Simulation summary

W (110) deposited on InTaO$_4$ (010) (wolframite type) by r2SCAN+rVV10 with HSE06 band edges -> electron barrier 1.00 eV
Ir (111) deposited on ZrSi (111) (FeB type) by r2SCAN+rVV10 -> spacing 1.35 Å
cubic PbTiO$_3$ (100) covered by tetragonal Cu$_2$S (101) by r2SCAN+rVV10 with HSE06 band edges -> valence offset (film less substrate) 1.75 eV, conduction offset (film less substrate) 0.36 eV
LaSc0.5In0.5O3/BaSnO3 on BaSnO3(001) by a dielectric-dependent hybrid + spin-orbit coupling -> hole barrier from the first layer into the second 0.514 eV, computed first layer's gap 6.271 eV, computed second layer's gap 3.031 eV
TaRu on 6H-SiC(000-1) by r2SCAN -> interface energy 1.21 J/m²
As in place of Si at the interface of CoSi2(111) on Si(111), type B, 1.95×10¹⁴ per cm² by HSE06 (remark: the contact is strongly strained; an idealized interface; the same calculation in r2SCAN failed its lab check) -> energy relative to the main interface site (in place of Si, in the interior of Si) 0.83 eV, energy relative to the main interface site (in place of Si, in the third atomic layer of Si) 0.53 eV, energy relative to the main interface site (in place of Si, in the second atomic layer of Si) 0.00 eV, energy relative to the main interface site (in place of Si, in the interior of CoSi2) 0.81 eV
PbHfO3/LaSc0.25In0.75O3 on PbHfO3(001) by a dielectric-dependent hybrid + spin-orbit coupling -> hole barrier from the first layer into the second 0.736 eV, computed first layer's gap 3.484 eV, computed second layer's gap 5.431 eV
Ti$_{0.6}$Si$_{0.4}$O$_{1.45}$N$_{0.36}$ on an InP substrate by r2SCAN with hybrid band edges (remark: a learned potential made the glass; this method failed its lab check) -> electron barrier 1.77 eV, hole barrier 1.621 eV